DFT results

The band of the Si-O stretch of OH bonded to Si (4 modes per cell) on silicon (100)-(2×1) surface with one OH group and one hydrogen atom per dimer and the groups lined up on one side of the row (cell area 1.2 nm²) was studied in rev-vdW-DF2, where its avg. bond length (stretching bonds) equals 1.685 Å.

The band of the antisymmetric Si-H stretch of SiH2 bonded to I and O (one mode per cell) at the reacting site before the step O-SiH2I* + H2O → O-SiH2(OH)* + HI (earlier: SiH2I2 binds at O-H and loses I as HI) on OH-terminated α-cristobalite SiO2(101) with 4.9 single Si-OH groups per nm² (cell area 1.6 nm²) was studied in r2SCAN+rVV10, where its avg. bond length (stretching bonds) equals 1.472 Å and its Cartesian IFC between the bonded atoms in the bond direction equals 17.8 eV/Å².